Calculated properties

With HSE06 ΔSCF on r2SCAN geometries, we obtain for an O atom (of a hydroxyl; neighbours Ga at 1.90 Å (which has 5 O), Zn at 2.10 Å (4 O), Zn at 2.13 Å (4 O); H at 0.993 Å; 0.99 Å from the defect) at interstitial H (charge +1; as a hydroxyl; nearest metals Ga at 2.3 Å, Zn at 2.4 Å, Zn at 2.5 Å, Zn at 2.5 Å and Ga at 2.9 Å) in InGaZnO4 (amorphous, low density, 5.53 g/cm³) (remark: a learned potential made the glass; without the cell's charged background, about 0.2 eV higher per unit of positive charge) a XPS chemical shift ΔE_b of the O 1s level relative to its mean in the defect-free film of 1.61 eV.

With r2SCAN+rVV10, we obtain for layered La-doped Pca2₁ HfO2, La on 6.25% of cation sites filling adjacent cation planes ⊥ b in turn, with compensating vacancies on 1.56% of O sites (stress-free, Hf30La2O63 cell, uniform polarization reversal with the polar and spacer layers swapping roles) a mean anion displacement relative to the cations of 0.537 angstrom and a mean effective charge of an anion over its switching displacement of -1.93 e.

With one-shot HSE06 on r2SCAN+rVV10 orbitals and geometries, we obtain for a Pbcn ZrO2 (101) slab in vacuum (5 cation layers) (indexed on a 5.0 × 5.6 × 5.2 Å cell, bare) (remark: this method missed its lab check; the Pbcn crystal isn't quite a minimum; it may have no barrier to the lower form; only metastable; the k-mesh can miss a band edge) an ionisation energy from the bulk band edge (face with the higher vacuum level) of 7.30 eV and an ionisation energy from the bulk band edge (face with the lower vacuum level) of 6.92 eV.

Calculations on the reaction Nb-O + H2 → Nb-H + H-O of one molecule with one Nb-O bond in amorphous phase of Nb2O5 (at one 2 Å bond picked as typical, with the attacked Nb bonded to 6 O, and the leaving O to 2 Nb at an angle of 163° to the bond) with PBE0-D3(BJ) on r2SCAN+rVV10 geometries (remark: the same calculation in r2SCAN+rVV10 missed its lab check on reaction energies; a learned potential made the glass; other bonds change too; the search is unsure in glasses with a metal; reducing the cations instead may be far more favourable; the attacked bond doesn't fully break) yield an energy of the product minus that of the free molecule plus the empty glass of 1.20 eV.

With r2SCAN+rVV10, we obtain for the band of the antisymmetric Mo-C stretch of C bonded to Co, three Mo and O (the higher in wavenumber of 2 such; one mode per cell) at the reacting site after the step CoCp(CO)2 → Co(C5H5)(CO)* + CO* on Mo(110) (clean) (1.1 nm² cell) (remark: such values missed their lab check in r2SCAN+rVV10; the product may have lower forms) a harmonic vibrational frequency of 470 cm-1 and a harmonic frequency with H replaced by D of 469 cm-1.

With optB88-vdW//rev-vdW-DF2, we obtain for the reaction ZrCl4* + AlI2* → AlClI2* + ZrCl3* on Al-terminated D023-ZrAl3(110) (remark: the same calculation in rev-vdW-DF2 missed its lab check; close to its periodic image, so may depend on the cell's size) an activation energy relative to the separately adsorbed reactants of 1.10 eV.

With TASK, we obtain for a Si-site vacancy near SiO2 on Si(001), model #2 (2.7 Å into the Si from interface 1) (remark: one site in one model; one charge is only metastable; includes a wider rearrangement of the stack; its rebonding leaves an atom further out short of a bond; the same calculation in HSE06 missed its lab check) a defect level (+2/+1) above E_V of silicon of -0.47 eV.

With HSE06-D3(BJ)//r2SCAN+rVV10, we obtain for the reaction Hf* + 4 Cl* + SMe2(g) → Hf vacancy + HfCl4(SMe2)(g) at a top Hf atom (originally bonded to 4 O and 3 Cl) on chlorinated m-HfO2(-111) with 9.2 Cl/nm² (1.31 nm² cell) (remark: not checked against measurements; includes the strain of a crowded layer; may include a rearrangement of the surface) an overall ΔE per removed atom of 1.04 eV.

With r2SCAN ΔSCF on r2SCAN+rVV10 geometries, we obtain for an N atom (bonded to H, N and C) of intact adsorbed benzotriazole on clean Si-Co-Si trilayer-terminated CoSi2(111) (coverage 0.91 per nm²) (remark: not checked against measurements) a core-level N 1s binding-energy shift (relative to N bonded to H, C and N in gaseous benzotriazole, after adding the adsorbate-free surface's work function) of -0.43 eV, an initial-state part of the N 1s shift (relative to N bonded to H, C and N in gaseous benzotriazole, after adding the adsorbate-free surface's work function) of 2.39 eV and a final-state (screening) part of the N 1s shift (relative to N bonded to H, C and N in gaseous benzotriazole, after adding the adsorbate-free surface's work function) of -2.82 eV.

Calculations on In on Si's site next to interstitial Co in diamond cubic Si [Fd-3m] (charge 0, spin 1, about C3v symmetry, nucleus: Si with 4 Si at 2.34 to 2.37 Å, 4.53 Å from the atom with the most spin, mean of 6 alike) with r2SCAN on HSE06 geometries yield a site spin magnetisation (Voronoi-cell integration) of 0.010 electrons.

Calculations on an O atom (bonded to 4 Zn; 3.18 Å from the defect) at interstitial H (charge -1; as a hydroxyl; nearest metals Zn at 2.3 Å, Zn at 2.7 Å, Zn at 2.7 Å, Ga at 2.8 Å and In at 2.8 Å) in In-Ga-Zn oxide (amorphous, 1:1:4 metal atomic ratio) with r²SCAN (remark: not checked against measurements; a learned potential made the glass; metals trap two of the electrons, and in HSE06 such forms are almost never as stable as charge +1; includes a lasting rearrangement of the glass; without the cell's charged background, about 0.2 eV higher per unit of positive charge; with the core hole its sign may differ) yield an O 1s BE shift (initial state only) vs. mean O BE of the defect-free film of 0.26 eV and a defect-induced initial-state shift in the O 1s binding energy of the same atom of 0.05 eV.

Calculations on C on N's site next to Si on N's site in beta-Si3N4 [P63/m] (charge -1, spin 1/2, on the N site with 3 Si at a mean 1.73 Å and the N site with 3 Si at a mean 1.73 Å, about C1 symmetry, nucleus: Si with 3 N at 1.73 to 1.74 Å and 1 Si at 2.19 Å, 3.55 Å from the atom with the most spin) with r2SCAN on HSE06 geometries (remark: this charge is never the stable one) yield a site spin magnetisation (Voronoi-cell integration) of 0.021 electrons.

With rev-vdW-DF2//r2SCAN+rVV10, we obtain for the etch step (*NH)2(*O)SiF + HCl(g) → (*NH)(*O)SiClF + *NH2 (HCl breaking the Si-N back bond) on a-Si2N2O (1.7 NH2 nm⁻², 3.4 OH nm⁻², 3.4 NH nm⁻²) (at the Si that starts bonded to F at 1.59, O at 1.64, N at 1.69 and N at 1.71 Å, whose 1.71 Å bond breaks, 1.18 nm² cell) (remark: r2SCAN+rVV10 missed its lab check on barriers; a higher saddle may lie on the way; its edge-sharing tetrahedra may be unusually reactive; one patch of a glass that a learned potential made; one site of one small amorphous model; the saddle covers only a later part of the step; the saddle covers only part of the step; the surface is metastable, as it has a lower form) a backward activation energy E_a,b of 0.72 eV.

Calculations on the splitting of surface-bound SiH2I2 into adsorbed SiH2I and one iodine adatom on the silicon-terminated (10-12) face of NbSi2 precovered with 6.5 bromine atoms per square nanometer (1.53 nm² cell) with rev-vdW-DF2 (remark: not checked against measurements; the surface itself rearranges; the layer rearranges into a higher form than its reference, and a lower one may exist) yield a ΔE of reaction with adsorbates at infinite separation of 0.36 eV.

With r2SCAN+rVV10, we obtain for the band of the in-plane vibration of H bonded to three Ir (mixed with the rock of CH2 bonded to two Ir; the higher in wavenumber of 2 such; one mode per cell) at the reacting site after the step Me* → CH2* + H* (earlier: Me is adsorbed alone) on Ir(111) (clean) (1.0 nm² cell) (remark: such values missed their lab check in r2SCAN+rVV10; other bonds also changed, which the equation doesn't show; the product may have lower forms) a harmonic vibrational frequency of 715 cm-1 and a harmonic frequency with H replaced by D of 507 cm-1.

Calculations on the activated complex for nitrogen diffusion into the aluminum-terminated (100) face of NiAl (the most weakly bound atom of an adsorbed layer of 4.5 N atoms/nm² (3 per cell), with the others left on the surface, between its most stable site on the surface and that up to 2.15 Å deep) with rev-vdW-DF2 yield a signed vertical distance of N above the clean slab's top atoms of -0.55 angstrom, a shortest d(N–Al) of 1.84 angstrom, a shortest d(N–Ni) of 1.98 angstrom, a nearest-neighbor N–N distance between this atom and the rest of the layer of 3.06 angstrom and a Bader charge of the nitrogen atom of -1.96 e.